Simulation summary

We ran r²SCAN on SrCa₂As₂ (space group P3̄m1) and found that its lattice parameter a is 4.811 Å, its lattice constant c is 7.635 Å, its ρ is 3.447 g cm⁻³ and its mean NN distance is 2.990 Å.